According to r²SCAN, the 11 non-hydroxyl O atoms (those within 4 Å of the defect) at interstitial H (charge +1; as a hydroxyl; nearest metals Ga at 2.4 Å, Ga at 2.6 Å, Ga at 2.6 Å, In at 2.6 Å and In at 2.9 Å) in amorphous oxide with a metal composition of In:Ga:Zn = 3:2:1 (remark: not checked against measurements; a learned potential made the glass; without the cell's charged background, about 0.2 eV higher per unit of positive charge) has an average initial-state O 1s core-level binding energy shift relative to the same atoms in the defect-free structure of 0.16 eV. According to PBEsol on r2SCAN geometries, vacancy-mediated migration of In in Ti2N (space group P4_2/mnm, tetragonal) (on Ti's site, paired with a vacancy of Ti, rich limits set by the pure elements or spontaneous vacancies, ignoring other compounds) (remark: the same calculation in r2SCAN missed its lab check; diffusion in real samples may be far faster) has an Ea for diffusion, equilibrium cv, Ti-rich of 5.44 eV and an Ea for diffusion, equilibrium cv, N-rich of 3.23 eV. At the r²SCAN level, the Mn-Si pair (Mn_Ga–Si_Ga) in GaN (charge +1, Cs symmetry, local vibrational mode: the 7th highest of 8, in a phonon gap) (remark: its lab check passed, but had no case like this) shows an ω_harm of 393 cm⁻¹ and an ω_harm (defect ²⁸Si → ³⁰Si) of 387 cm⁻¹. At the r2SCAN+rVV10 level, the band of the O-H stretch of OH bonded to Zr (the highest in wavenumber of 3 such; one mode per cell) at the reacting site before the step Zr-O-H* + Hf(NMe2)4 → Zr-O-Hf(NMe2)3* + HNMe2 (earlier: ZrCl4 binds at O-H and loses Cl as HCl, then H2O replaces the grafted group's Cl with OH, releasing HCl (three times)) on (101) surface of α-cristobalite SiO2 with 4.9 Q³ silanols/nm² (1.6 nm² cell) (remark: not checked against measurements) shows an infrared intensity per cell for polarization perpendicular to the surface of 120 km/mol. According to HSE06 ΔSCF on r2SCAN+rVV10 geometries, a surface Ga atom (bonded to 3 O, and to Cl of the adsorbate; level with the adsorbate-free surface's top heavy atom) beside reacted Cl2 (split into Cl (on O) and Cl (on Ga)) on clean β-Ga2O3(010) surface (coverage 0.73 per nm²) (remark: its lab check passed, but had no case like this; the surface is metastable, as it has a lower form; other products may be lower) has a Ga 2p3/2 binding energy shift relative to the substrate peak of 1.06 eV. At the ωB97M-V/C-PCM//B3LYP-D4 level, the aqueous etch step in which the Si-O bond of the Zr-silicate cluster SiF3-OZr(OH)3 is acid-hydrolyzed with H3O⁺ (3 further explicit waters, etchant at 1 mol/L, associative path) (remark: this method missed its lab check; the change with temperature is unreliable; the metal has fewer neighbors than in many solids, so may react far more easily than its film; the metal may hold too few waters; forms with a further bridge, which can be much lower, were left out) shows a log10 of the pseudo-first-order Eyring rate constant per bond in s⁻¹ at 80 °C and 1 mol/L etchant of 2.4 and a log10 of the pseudo-first-order Eyring rate constant per bond in s⁻¹ at 160 °C and 1 mol/L etchant of 3.9. According to PBEsol, the band of the skeletal bend at W bonded to five F and three Ru (mixed with the Ru-F stretch of F bonded to Ru and W; the lower in wavenumber of 2 such; one mode per cell) at the reacting site after the step WF6 → WF5* + F* on Ru(0001) with no preadsorbed species (1.0 nm² cell) (remark: such values missed their lab check in r2SCAN+rVV10; the product may have lower forms) has a harmonic vibrational wavenumber ν̃ of 319 cm⁻¹. At the RPBE//rev-vdW-DF2 level, the reaction Hf(CpH)Cl2* → HfCl2* + CpH* on Hf/N-terminated HfN(100) (remark: this method puts whole depositions too far uphill) shows a reaction energy E_rxn, non-interacting separate adsorbates of 0.61 eV.